- clean monoclinic WO3(001), ordered monolayer of the carboxylic acid C7H5F9O2 (R-COOH → RCOO* + H*, R = 1H,1H,2H,2H-perfluorohexyl, H* on a surface anion): BEEF-vdW on rev-vdW-DF2 geometries (remark: not checked against measurements; a small difference, which magnifies errors; at one density or more, protons moved, so the layer isn't quite the equation's product) ΔE per added molecule (1.84 → 3.69 molecules/nm², ΔE < 0 favorable) -1.5 eV
- clean Au(111), ordered monolayer of the carboxylic acid C7HF5O2 (R-COOH → RCOO* + ½ H2, R = pentafluorophenyl): optB88-vdW on rev-vdW-DF2 geometries (remark: not checked against measurements; without the herringbone reconstruction; a small difference, which magnifies errors) ΔE per added molecule (2.75 → 3.43 molecules/nm², ΔE < 0 favorable) -0.9 eV, ΔE per added molecule (3.43 → 3.92 molecules/nm², ΔE < 0 favorable) -1.2 eV
- bare wurtzite ZnO(10-10), ordered monolayer of the amine C4H11N (R-NH2 → RNH2*, R = butyl): rev-vdW-DF2 (remark: not checked against measurements; a small difference, which magnifies errors) ΔE per added molecule (2.98 → 3.98 molecules/nm², ΔE < 0 favorable) -1.0 eV, ΔE per added molecule (3.98 → 4.47 molecules/nm², ΔE < 0 favorable) -0.8 eV
- bare α-Al2O3(1-102) slab, ordered monolayer of the amine C8H19N (R-NH2 → RNH2*, R = octyl): rev-vdW-DF2 (remark: not checked against measurements; a small difference, which magnifies errors) ΔE per added molecule (2.74 → 4.11 molecules/nm², ΔE < 0 favorable) -2.4 eV
- clean monoclinic HfO2(-111), ordered monolayer of the phosphonic acid C6H2F5O3P (R-PO(OH)2 → RPO3H* + H*, R = pentafluorophenyl, H* on a surface anion): BEEF-vdW on rev-vdW-DF2 geometries (remark: not checked against measurements; a small difference, which magnifies errors; at one density or more, protons moved, so the layer isn't quite the equation's product) ΔE per added molecule (2.29 → 3.44 molecules/nm², ΔE < 0 favorable) -2.1 eV
- bare WC(0001), ending in W, ordered monolayer of the carboxylic acid C9H18O2 (R-COOH → RCOO* + ½ H2, R = octyl): rev-vdW-DF2 (remark: not checked against measurements; a small difference, which magnifies errors; at one density or more, a carboxylate has bent over, and binds through its carbon too) ΔE per added molecule (3.90 → 4.55 molecules/nm², ΔE < 0 favorable) -3.1 eV, ΔE per added molecule (4.55 → 5.47 molecules/nm², ΔE < 0 favorable) -2.7 eV